Calculated properties

r2SCAN meta-GGA predicts that Mg-site W in Mg2C3 (C2/m, monoclinic) (1 in 16) has a unit-cell parameter a of 4.758 angstrom, a b of 4.694 angstrom, a lattice parameter c of 4.976 angstrom, an average distance from the dopant site to its 6 nearest neighbors of 2.295 angstrom and a volume change per atom of -0.543 %.
r²SCAN+D3(BJ) gives a neutral O vacancy defect in VGeO4 (I-4, tetragonal) (30-atom cell) a net μ_spin per cell of 5 μB and a largest local spin magnetic moment μ_spin of 1.233 μB.
DFT (PBEsol) gives AgBi3O4Br2 (Amm2, orthorhombic) (remark: doubtful) a hole eff. mass (directional harmonic avg.) of 3.594 mₑ.
HSE06 hybrid DFT gives the (100) surface of Zr5Ru (C2/m) (10.2 Å film) a computed energy band gap of 0.0 eV.
HSE06 hybrid DFT predicts that Al substituting for Si (site 2 of 3) in SiO2 (C2/m) (1 in 12) has a computed largest spacing between adjacent energy levels near the Fermi level of 6.556 eV, a computed energy of the lowest unoccupied state relative to the highest occupied state of 0.560 eV, a net μ_spin per cell of 1 μB and a largest local spin magnetic moment μ_spin of 0.244 μB. Experiment gives undoped SiO2 (amorphous, fused silica) a band gap of 9.0 eV (298 K).
HSE06 hybrid DFT gives the PuB12(001) surface (Fm-3m, cubic) (3.7 Å film) (remark: doubtful: it includes the strain energy of another functional's geometry) a surface energy γ of 4.1 J m⁻².
DFT (PBEsol) predicts that CoCu2Al (C2/m, monoclinic) has a formation enthalpy of -0.1 eV atom⁻¹.
r2SCAN meta-GGA predicts that the ZrCoZn(10-10) surface (P-62m, hexagonal) (11.7 Å film) has a surface energy γ of 2.0 J m⁻².
HSE06 hybrid DFT gives Cu-site Zn (9-fold site) in Sc3Cu4Sn2 (P31m, trigonal) (1 in 12) a DOS near E_F (about ±0.4 eV) of 0.411 states/eV per atom.
r²SCAN+SOC gives MgScZr2 (P4mm, tetragonal) (remark: doubtful: it includes the strain energy of another functional's geometry) a formation enthalpy of 0.0 eV atom⁻¹.
r2SCAN meta-GGA predicts that Ru-site Li in WC-type RuB (1 in 18) has an energy of substitution of 2.3 eV.
HSE06 hybrid DFT gives a neutral Ge-on-C antisite defect (next to 4 Ge) in ordered Sn0.5Ge2.5C (P1, triclinic) (32-atom cell, from the pure elements) (remark: doubtful: it includes the strain energy of another functional's geometry) an energy of formation of -1.5 eV.
vdW-DF-cx predicts that vanadium-site Mo in A15 V3Sn (1 in 24) (remark: doubtful: it includes the strain energy of another functional's geometry) has an energy of substitution of -0.1 eV.
r2SCAN meta-GGA predicts that a neutral In vacancy defect (next to 6 In) in CaPdIn4 (P21/m, monoclinic) (24-atom cell) has a DOS near E_F (about ±0.4 eV) of 0.391 states/eV per atom.
SevenNet-l3i5 (machine-learned potential) gives a neutral Ir-on-In antisite defect (12-fold site) in Sc2IrPtIn4 (Amm2, orthorhombic) (24-atom cell, from the pure elements) an energy of formation of 0.1 eV.
HSE06+D3(BJ) predicts that an ultrathin sheet of Li2ThBr6 (P-31m, trigonal) (1 layer) has an ionisation energy of 8.3 eV.